Ta2N (space group P-31m), O trapped at a vacancy of Ta, O next to 5 Ta and 2 N
functional: r²SCAN
remark: rough, from a coarse k-mesh
Ω_rel: -1.6 Å^3

β-silicon nitride (space group No. 176), pair made of boron substituting for silicon and the nitrogen vacancy, in its lowest form at each charge
functional: r²SCAN
remark: not checked against measurements
relaxation volume ΔV_rel of the +2 charge state, Fermi energy at the valence band edge: -0.1 Å^3
ΔV_rel (q = +2, E_F = E_C): 4.5 Å^3
slope of defect formation energy vs. (001) biaxial tensile strain, charge state +2, Fermi level at VBM: -190 meV/%
strain sensitivity of the defect formation energy under [100] uniaxial tensile stress, signed minimum over orientations (q = +2, Fermi level at VBM): -90 meV/%
max. dE_f/dε over orientations (uniaxial stress ∥ [100], tensile ε > 0, q = +2, E_F = E_VBM): -4 meV/%

β-gallium(III) oxide (space group No. 12), pair made of nitrogen substituting for oxygen and a lithium interstitial, in its lowest form at each charge
functional: HSE06
remark: not checked against measurements
relaxation volume ΔV_rel of the 0 charge state: 8.8 Å^3
strain derivative of the formation energy in charge state 0 under tensile biaxial strain in the (001) plane: -202 meV/%
strain derivative of the defect formation energy under uniaxial tension along [100], charge state 0: -121 meV/%

fcc elemental silver, cobalt–vacancy pair, in the lowest form on its migration path
functional: GGA-PBEsol
remark: a rival form or path lies close; this method missed its lab check
Ω_rel: -10.7 Å^3

3C-silicon carbide (space group No. 216), manganese substituting for silicon, in its lowest form at each charge
functional: r²SCAN
remark: not checked against measurements
relaxation volume ΔV_rel of the 0 charge state: 2.6 Å^3
minimum dE_f/dε over defect orientations for biaxial tensile strain in the (001) plane, charge state 0: -86 meV/%
largest (most positive or least negative) strain derivative of the formation energy among defect orientations, (001) biaxial tension, q = 0: 24 meV/%
rate of change of the formation energy with uniaxial-stress tensile strain along [110], q = 0, lowest value over orientations: -46 meV/%
strain derivative of the defect formation energy for uniaxial stress along [110] (tensile strain positive), charge state 0, maximum over defect orientations: 13 meV/%

RhSi (space group P213), off-center Cl on Rh's site
functional: r²SCAN
relaxation volume in a 216-site supercell: 10.0 Å^3
separation between the defect atom and its nearest Si neighbour: 2.32 Å
off-center displacement of the Cl defect atom: 0.73 Å
Bader charge on the Cl point-defect atom: -0.97 e

ferroelectric orthorhombic hafnia, pair made of carbon substituting for oxygen and the oxygen vacancy, in its lowest form at each charge
functional: DD-r2SCAN
remark: not checked against measurements
relaxation volume ΔV_rel of the -4 charge state, Fermi energy at the valence band edge: 11.3 Å^3
ΔV_rel (q = -4, E_F = E_C): 4.1 Å^3
slope of defect formation energy vs. (001) biaxial tensile strain, charge state -4, Fermi level at VBM: -129 meV/%
strain derivative of the defect formation energy under uniaxial tension along [100], charge state -4, Fermi level at the VBM: 103 meV/%

monoclinic zirconium dioxide, pair made of chlorine substituting for oxygen and fluorine substituting for oxygen, in its lowest form at each charge
functional: DD-r2SCAN
remark: not checked against measurements
relaxation volume ΔV_rel of the +1 charge state, Fermi energy at the valence band edge: 3.4 Å^3
ΔV_rel (q = +1, E_F = E_C): 3.7 Å^3

cubic diamond (carbon), germanium–vacancy pair, in its lowest form at each charge
functional: r²SCAN
relaxation volume ΔV_rel of the -1 charge state, Fermi energy at the valence band edge: 5.4 Å^3
ΔV_rel (q = -1, E_F = E_C): 4.6 Å^3
lower bound over defect orientations of the formation energy change per unit tensile biaxial strain in the (001) plane, charge -1, Fermi level at VBM: -308 meV/%
biaxial strain coefficient of the defect formation energy ((001) plane, tensile positive), highest value over all orientations, charge state -1, Fermi energy at the valence-band edge: -255 meV/%
strain sensitivity of the defect formation energy under [110] uniaxial tensile stress, signed minimum over orientations (q = -1, Fermi level at VBM): -324 meV/%
max. dE_f/dε over orientations (uniaxial stress ∥ [110], tensile ε > 0, q = -1, E_F = E_VBM): 21 meV/%

titanium mononitride (TiN) (space group No. 225), B at a vacancy trap on the Ti sublattice, B next to 3 N
functional: r²SCAN
remark: rough, from a coarse k-mesh
Ω_rel: -0.4 Å^3

bixbyite indium(III) oxide (space group No. 206), pair made of nitrogen substituting for oxygen and a hydrogen interstitial, in its lowest form at each charge
functional: r²SCAN
remark: not checked against measurements
relaxation volume ΔV_rel of the 0 charge state: 3.5 Å^3
minimum dE_f/dε over defect orientations for biaxial tensile strain in the (001) plane, charge state 0: -51 meV/%
largest (most positive or least negative) strain derivative of the formation energy among defect orientations, (001) biaxial tension, q = 0: -19 meV/%
rate of change of the formation energy with uniaxial-stress tensile strain along [110], q = 0, lowest value over orientations: -20 meV/%
strain derivative of the defect formation energy for uniaxial stress along [110] (tensile strain positive), charge state 0, maximum over defect orientations: 0 meV/%

GaAs (space group F-43m), N on As's site at the intrinsic stacking fault on (111), charge 0
functional: r2SCAN (VASP)
defect relaxation volume away from the fault, in the bulk-like region: -28.9 Å^3

fcc iridium, substitutional rhenium impurity
functional: r²SCAN
remark: the same calculation in PBEsol missed its lab check
Ω_rel: 0.3 Å^3
slope of the defect formation energy versus biaxial strain in the (111) plane (tensile positive): -11 meV/%
strain derivative of the defect formation energy under uniaxial tension along [100]: -3 meV/%

zinc-blende SiGe (space group F-43m), interstitial C, an ordered alloy, in its lowest form at each charge
functional: HSE06
remark: not checked against measurements
relaxation volume ΔV_rel of the -1 charge state, Fermi energy at the valence band edge: 8.3 Å^3
ΔV_rel (q = -1, E_F = E_C): 11.2 Å^3
lower bound over defect orientations of the formation energy change per unit tensile biaxial strain in the (001) plane, charge -1, Fermi level at VBM: -151 meV/%
biaxial strain coefficient of the defect formation energy ((001) plane, tensile positive), highest value over all orientations, charge state -1, Fermi energy at the valence-band edge: 129 meV/%
strain sensitivity of the defect formation energy under [110] uniaxial tensile stress, signed minimum over orientations (q = -1, Fermi level at VBM): -75 meV/%
max. dE_f/dε over orientations (uniaxial stress ∥ [110], tensile ε > 0, q = -1, E_F = E_VBM): 114 meV/%

wurtzite aluminum nitride (space group No. 186), pair made of zinc substituting for aluminum and a hydrogen interstitial, in its lowest form at each charge
functional: HSEsol
remark: not checked against measurements
relaxation volume ΔV_rel of the +1 charge state, Fermi energy at the valence band edge: 8.3 Å^3
ΔV_rel (q = +1, E_F = E_C): 15.1 Å^3
slope of defect formation energy vs. (001) biaxial tensile strain, charge state +1, Fermi level at VBM: 5 meV/%
strain sensitivity of the defect formation energy under [100] uniaxial tensile stress, signed minimum over orientations (q = +1, Fermi level at VBM): -38 meV/%
max. dE_f/dε over orientations (uniaxial stress ∥ [100], tensile ε > 0, q = +1, E_F = E_VBM): 22 meV/%

rutile germania (space group No. 136), pair made of nitrogen substituting for oxygen and a hydrogen interstitial, in its lowest form at each charge
functional: DD-r2SCAN
remark: not checked against measurements
relaxation volume ΔV_rel of the +1 charge state, Fermi energy at the valence band edge: 4.9 Å^3
ΔV_rel (q = +1, E_F = E_C): 13.3 Å^3